a-HfO2 with a surface OH coverage of 6.7 per nm², reaction O-H* + ZnEt2 → O-ZnEt* + C2H6 (ZnEt2 = diethylzinc) at a full inhibitor layer of butanethiol (bound by BuSH + OH* → C4H9S* + H2O; 3.3 per nm²), less one molecule per cell,, lateral cell area: 1.19 nm² by optB88-vdW//r2SCAN+rVV10 (remark: not checked against measurements; one patch of a glass that a learned potential made) -> ΔE‡ relative to the separated reactants -0.18 eV, activation barrier relative to the adsorbed state 0.61 eV, TS energy on the inhibited surface relative to that on the uninhibited surface, each at its best site 0.13 eV, energy of the adsorbed products relative to the separated reactants -2.08 eV, reaction energy from the separated reactants to the separated products -1.62 eV
bare TiN(100) slab, MoO2Cl2 adsorbed on a full inhibitor layer of butanethiol (bound by BuSH → C4H9S* + ½ H2; 5.6 per nm²), 10 Pa gas pressure, 1.78 nm² cell by transition-state theory on r2SCAN+rVV10 (remark: not checked against measurements; the reference layer relaxed to a lower form; with estimated vibrations) -> log10 of the equilibrium fractional coverage of the molecular (non-dissociated) precursor state at 400 °C, ignoring its reactions -10.5
bare W(110), reaction C3H7O* → C3H7* + O* at a full inhibitor layer of isopropanol (bound by iPrOH → C3H7O* + ½ H2; 4.0 per nm²), 1.48 nm² cell by RPBE//r2SCAN+rVV10 (remark: r2SCAN+rVV10 missed its lab check on layers' densities and losses; a higher saddle may lie on the way; an unconfirmed saddle; its electronic state is in doubt) -> ΔE‡ 0.68 eV
Ru(0001) surface covered by a quarter monolayer of oxygen on hcp sites in a (2×2) pattern, reaction [C4H9S]* + HfCl4 → Cl* + [C4H9S]HfCl3 at a full inhibitor layer of butanethiol (bound by BuSH → C4H9S* + ½ H2; 5.7 per nm²), lateral cell area: 1.76 nm² by optB88-vdW//r2SCAN+rVV10 (remark: not checked against measurements; from a constrained structure, not a true saddle; the top may be a constrained point on the way into the layer) -> ΔE‡ relative to the separated reactants 2.24 eV
hydrogen-terminated silicon (110) surface with one H atom on each topmost Si, reaction Si-H* + GeCl4 → Si-GeCl3* + HCl, 10 Pa gas pressure, 1.25 nm² cell by transition-state theory on optB88-vdW//r2SCAN+rVV10 (remark: r2SCAN+rVV10 missed its lab check on sticking probabilities; with estimated vibrations) -> log10(net TOF / s⁻¹) at 150 °C, without competing reactions -21.5, log10(net TOF / s⁻¹) at 250 °C, without competing reactions -17.4, log10(net TOF / s⁻¹) at 350 °C, without competing reactions -14.5, log10(net TOF / s⁻¹) at 450 °C, without competing reactions -12.4
hydroxylated monoclinic ZrO2(-111), with 4.5 bridging OH per nm², carrying the product of O-H* + MoCp2H2 → O-MoH2(C5H5)* + CpH, reaction MoH2(C5H5)* + H2 → MoH3(C5H5)* + H* (with that H on an atom that held the fragment), 10 Pa gas pressure, 1.33 nm² cell by transition-state theory on rev-vdW-DF2//r2SCAN+rVV10 (remark: not checked against measurements; a higher saddle may lie on the way; an unconfirmed saddle; from a constrained structure, not a true saddle; the product can fall back, so it assumes a further step that takes 1 s) -> log10(net TOF / s⁻¹) at 150 °C, without competing reactions -7.0, log10(net TOF / s⁻¹) at 250 °C, without competing reactions -7.6, log10(net TOF / s⁻¹) at 350 °C, without competing reactions -8.1, log10(net TOF / s⁻¹) at 450 °C, without competing reactions -8.4
amorphous Si3N4 film surface with NH2 and NH site densities of 4.3 and 4.3 nm⁻², respectively, reaction Mo(CO)6 → MoC6O6(NH2)* (in which the surface's Si-N bond parts, with what it took from the surface in brackets) at a full inhibitor layer of octylphosphonic acid (bound by OctPO3H2 + NH2* → PC8H18O3* + NH3; 4.3 per nm²), less one molecule per cell,, 10 Pa gas pressure, 1.16 nm² cell by transition-state theory on optB88-vdW//r2SCAN+rVV10 (remark: not checked against measurements; from a constrained structure, not a true saddle; its edge-sharing tetrahedra may be unusually reactive; one patch of a glass that a learned potential made; the reference layer relaxed to a lower form; the slab has a lower form; with estimated vibrations) -> base-10 logarithm of the unimolecular rate constant from the adsorbed state in s⁻¹ at 250 °C -31.3
methylated amorphous SiO2 with 2.8 Si-CH3/nm² and 1.4 OH/nm² (model of SiOCH), reaction O-[C3H9Si]* + Si(NCO)4 → O-Si(NCO)3* + [C3H9Si]NCO at a full inhibitor layer of (dimethylamino)trimethylsilane (bound by SiMe3(NMe2) + H* → SiC3H9* + C2H7N; 0.7 per nm²), lateral cell area: 1.45 nm² by optB88-vdW//r2SCAN+rVV10 (remark: not checked against measurements; one patch of a glass that a learned potential made; the slab may have a lower form) -> ΔE‡ relative to the separated reactants 1.52 eV, activation barrier relative to the adsorbed state 2.49 eV, energy of the adsorbed products relative to the separated reactants -0.95 eV, reaction energy from the separated reactants to the separated products -0.42 eV
rutile SnO2(110), hydroxylated (terminal OH: 4.7 nm⁻², bridging OH: 4.7 nm⁻²), reaction O-H* + MoF6 → O-MoF5* + HF, 10 Pa gas pressure, 1.29 nm² cell by transition-state theory on rev-vdW-DF2//r2SCAN+rVV10 (remark: this method missed its lab check on sticking probabilities; a lower path may exist; a proton moves first, over the path's highest saddle; includes a surface proton's move; other bonds change too; sensitive to the slab's thickness) -> Arrhenius activation energy of the reaction from the adsorbed state at 250 °C 0.25 eV, base-10 logarithm of the unimolecular rate constant from the adsorbed state in s⁻¹ at 250 °C 11.1
amorphous WO3 slab with a surface OH density of 4.1 per nm², modeling the native oxide on tungsten, reaction C2H5O* + H2O → EtOH + OH* at a full inhibitor layer of ethanol (bound by EtOH + OH* → C2H5O* + H2O; 3.4 per nm²), lateral cell area: 1.46 nm² by ωB97M-V//r2SCAN+rVV10 (remark: r2SCAN+rVV10 missed its lab check on layers' densities and losses; a lower path may exist; one patch of a glass that a learned potential made) -> activation barrier relative to the adsorbed state 1.58 eV, ΔE‡ relative to the separated reactants 1.06 eV
bare Mo(110), tricarbonyl(trimethylenemethane)ruthenium adsorbed on a full inhibitor layer of acetylacetone (enol) (bound by Hacac → C5H7O2* + ½ H2; 3.3 per nm²), less one molecule per cell,, 1.54 nm² cell, gas at 10 Pa by transition-state theory on r2SCAN+rVV10 (remark: not checked against measurements; it binds more strongly between the inhibitors; rates may be too high at low temperature; with estimated vibrations) -> log10 of the equilibrium fractional coverage of the molecular (non-dissociated) precursor state at 250 °C, ignoring its reactions -8.3
model native oxide of Mo: a-MoO3, 4.1 OH nm⁻², reaction [C5H5N]* + Ru(tmm)(CO)3 → [C5H5N]Ru(tmm)(CO)2* + CO (Ru(tmm)(CO)3 = tricarbonyl(trimethylenemethane)ruthenium) at a full inhibitor layer of pyridine (bound by pyridine → C5H4N* + H*; 2.0 per nm²), 10 Pa gas pressure, 1.46 nm² cell by transition-state theory on rev-vdW-DF2//r2SCAN+rVV10 (remark: not checked against measurements; a structure isn't fully relaxed; from a constrained structure, not a true saddle; one patch of a glass that a learned potential made; with estimated vibrations) -> log10(net TOF / s⁻¹) at 150 °C, without competing reactions -19.9, log10(net TOF / s⁻¹) at 250 °C, without competing reactions -16.2, log10(net TOF / s⁻¹) at 350 °C, without competing reactions -13.6
clean Co(0001), reaction Ru(EtCp)2 → Ru(EtCp)* + EtCp* (Ru(EtCp)2 = bis(ethylcyclopentadienyl)ruthenium) at a full inhibitor layer of trimethoxy(propyl)silane (bound by Si(nPr)(OMe)3 → SiC6H15O3* + ½ H2; 1.4 per nm²), 10 Pa gas pressure, 1.47 nm² cell by transition-state theory on optB88-vdW//r2SCAN+rVV10 (remark: not checked against measurements; from a constrained structure, not a true saddle; with estimated vibrations) -> base-10 logarithm of the unimolecular rate constant from the adsorbed state in s⁻¹ at 250 °C 2.4
non-crystalline Al2O3 (OH coverage 7.2 nm⁻²) carrying the Ru(chd)(CO)2* fragment of Ru(chd)(CO)3 → Ru(chd)(CO)2* + CO, H2 adsorbed, lateral cell area: 1.11 nm² by r2SCAN+rVV10 (remark: one patch of a glass that a learned potential made; the slab has a lower form) -> closest H···H contact between the adsorbed molecule and the surface 2.28 Å, Q_Bader(adsorbate) 0.00 e
clean Cu(111), reaction [C4H9S]* + Ru(EtCp)(NC4H4) → EtCp* + [C4H9S]Ru(NC4H4) (Ru(EtCp)(NC4H4) = (ethylcyclopentadienyl)(pyrrolyl)ruthenium) at a full inhibitor layer of butanethiol (bound by BuSH → C4H9S* + ½ H2; 6.1 per nm²), lateral cell area: 1.48 nm² by optB88-vdW//r2SCAN+rVV10 (remark: not checked against measurements; a structure isn't fully relaxed; a surface atom is drawn up, over an unknown barrier; an inhibitor lifts off the surface, over an unknown barrier; from a constrained structure, not a true saddle) -> ΔE‡ relative to the separated reactants 3.60 eV, activation barrier relative to the adsorbed state 4.16 eV
clean Pt(111), reaction MoCl5 → MoCl4* + Cl* at a full inhibitor layer of butylphosphonic acid (bound by BuPO3H2 → PC4H10O3* + ½ H2; 4.8 per nm²), less one molecule per cell,, lateral cell area: 1.67 nm² by r2SCAN+rVV10 (remark: the reference layer relaxed to a lower form) -> transition-state Mo–Cl distance (reacting atoms) 2.68 Å, transition-state Cl–Pt distance (reacting atoms) 2.63 Å